Computed values

NbSe2 in P63/mmc, sheet, 1 layer
functional: GGA-PBE
average DOS within approximately ±0.2 eV of the Fermi level: 0.874 states/eV per atom